## baddeleyite-type HfO2, substitutional Al impurity at the Hf site next to a substitutional Si impurity at the Hf site, charge 0, spin 1/2, about C1 symmetry, nucleus: O with 1 Si at 1.66 Å and 2 Hf at 2.19 to 2.71 Å, 2.13 Å from the atom with the most spin
HSE results
remark: a lower, rearranged state exists
spin-up minus spin-down p occupation in the atom's PAW sphere: 0.310 electrons